Computed values

compound; space group; case; theory; computed band gap [eV]
RbMgH2F; P4/mmm; -; SOGGA11; 2.51
Ga1 La4 Mg3; R-3m, #166; under an applied pressure of 2 GPa; HSE; 0.00
rocksalt barium telluride; -; under an applied pressure of 2 GPa; GW (G₀W₀@PBE); 2.30
As4 Be1 Si2 Zn1; I-4, #82; -; HSE; 1.77
Hf3 Pd2 Zr1; P4mm, #99; -; GGA-PBEsol; 0.00
Al1 As1 Ga1 In2 Sb3; P1, #1; under biaxial strain of +2% in the (001) plane, other dimensions fixed; PBEsol0; 1.27
Ca1 Ge2 P2; C2/m, #12; -; SCAN+rVV10; 0.00
Na2 Pb2 Se3; C2/m, #12; -; DD-PBE0; 1.98
Cd3 S1 Se1 Te1; C222_1, #20; -; GGA-PBEsol; 0.46
rock-salt TiC; Fm-3m; -1% uniaxial strain along [111]; HISS; 0.00
dicobalt nitride; Pnnm, #58; +1.8% shear, axes [010] and [100]; HSE; 0.00
Pd3Au; I4/mmm; -; HSE; 0.00